Computed values

## Ca3AuSb2 in Pnma
r2SCAN+rVV10 results
NN Au–Sb separation: 2.77 Å
NN Ca–Au separation: 3.02 Å

## BaPd2InSb in P4/nmm
DFT-r2SCAN results
NN Pd–Sb separation: 2.69 Å
NN Pd–In separation: 2.76 Å
NN Ba–Pd separation: 3.52 Å

## hafnium tantalum arsenide HfTaAs in No. 62
DFT-r2SCAN results
NN Ta–As separation: 2.60 Å
NN Hf–As separation: 2.75 Å

## W-Al compound WAl6 in No. 63
DFT-r2SCAN results
nearest-neighbour Al–Al distance: 2.52 Å
NN W–Al separation: 2.58 Å

## cesium potassium tin bromide Cs2KSnBr6 in No. 87
r2SCAN+rVV10 results
NN Sn–Br separation: 2.75 Å
NN K–Br separation: 3.11 Å
NN Cs–Br separation: 3.66 Å

## strontium cerium hafnium nitride Sr3Ce2HfN6 in No. 12
DFT-r2SCAN results
NN Hf–N separation: 2.29 Å
NN Ce–N separation: 2.42 Å
NN Sr–N separation: 2.64 Å

## CsRbAsP2 in No. 69
r2SCAN+rVV10 results
nearest-neighbour P–P distance: 2.14 Å
NN As–P separation: 2.28 Å
NN Rb–P separation: 3.50 Å
NN Cs–P separation: 3.63 Å

## cesium sodium magnesium telluride CsNaMgTe2 in No. 12
r2SCAN+rVV10 results
NN Mg–Te separation: 2.78 Å
NN Na–Te separation: 2.98 Å
NN Cs–Te separation: 3.85 Å